Simulation summary

CuC3NH4I, two-dimensional crystal; HISS; electron affinity χ: 3.24 eV
RhPt5, slab cut parallel to the (100) plane, ~10 Å thick; DFT (LDA); electronic DOS in a window of about ±0.2 eV centered on the Fermi energy: 1.817 states/eV per atom
Sr2PtZn [Amm2]; DFT-PBEsol (remark: without LO-TO splitting); highest optical phonon frequency at Γ: 182 cm-1
Na2CoSe2 [Ibam], substitutional Li on the Co site, on 1 of 6 sublattice sites; GAM (remark: not the ground state); electronic DOS in a window of about ±0.4 eV centered on the Fermi energy: 0.513 states/eV per atom; spin polarization near the Fermi level: -83.56 %; total spin magnetic moment of the cell: 16 μB; largest local spin magnetic moment μ_spin: 2.237 μB
Zr5Pb3O [P63/mcm], substitutional F on the O site, on 1 of 4 sublattice sites; DFT-PBEsol; electronic DOS in a window of about ±0.4 eV centered on the Fermi energy: 0.575 states/eV per atom
Ti2WMoSe8 [Imm2], substitutional Cd on the Ti site, on 1 of 4 sublattice sites; GFN1-xTB (tight binding); electronic DOS in a window of about ±0.4 eV centered on the Fermi energy: 0.584 states/eV per atom
Sc2FeZnB [C2/m]; DFT-r2SCAN; net magnetic moment μ: 0.16 μ_B/atom
Y8GaTe4S3 [R-3m], Se substituting for Te (site 1 of 2), 1 in 8; DFT-HSE06; electronic DOS in a window of about ±0.4 eV centered on the Fermi energy: 0.304 states/eV per atom